According to LAK on r2SCAN geometries, an O atom (bonded to 1 In and 2 Ga; 3.98 Å from the defect) at interstitial H (charge -1; as a hydroxyl; nearest metals Zn at 2.1 Å, Ga at 2.3 Å, Ga at 2.5 Å, In at 2.9 Å and In at 3.2 Å) in a-InGaZnO4 cooled at a rate of 270 × 10¹² K/s (remark: such values missed their lab check; a learned potential made the glass; metals trap two of the electrons, and in HSE06 such forms are almost never as stable as charge +1; includes a lasting rearrangement of the glass; the sign means little, as η is near 1) has a quadrupole coupling C_Q of ¹⁷O of -3.88 MHz.